| formula | space group | case | functional | result |
|---|---|---|---|---|
| HfZrSn2S8 | - | sheet, on the lattice of HfZrSn2Se8 | PBE | electron affinity 6.31 eV |
| hexagonal TiReS2Se2 | P-6m2, no. 187 | with the lattice vectors of WReS2Se2 | PBEsol | DOS near EF (about ±0.2 eV) 0.637 states/eV per atom; largest on-site spin moment 0.000 μ_B |
| tetragonal HgGe4S5 | I4/mmm, no. 139 | - | PBEsol | crystallographic density Dx 5.573 g/cc; average nearest-neighbor distance 2.566 Å; lattice parameter a 3.765 Å; unit-cell edge length c 27.38 Å; mean Hg-site bond distance (CN = 6) 2.749 Å |
| tetragonal HfGeSi2O8 | I-4m2, no. 119 | +1.6% biaxial (001) strain at constant perpendicular cell length | PBE | calculated smallest direct gap 1.051 eV |